HSE06 predicts that Na$_{3}$Ce$_{2}$NpS$_{6}$ [C2/m, No. 12] has a calculated least direct gap of 2.15 eV. r2SCAN predicts that Sc$_{5}$CS$_{4}$ [I4/m, No. 87] has a plasma frequency of 4.52 eV, a rms Fermi velocity of 5.48 ×10⁵ m/s, a resistivity times mean free path of 13.7 ×10⁻¹⁶ Ω m², a lowest plasma frequency of 4.23 eV, a highest plasma frequency of 5.06 eV and a resistivity times mean free path along best axis of 12.1 ×10⁻¹⁶ Ω m².